Simulation summary

Q: What does r2SCAN+D3(BJ)-ATM+SOC give for fergusonite LaNbO4 in C2/c (remark: doubtful)?
A: The effective mass of electrons is 1.30 m_e.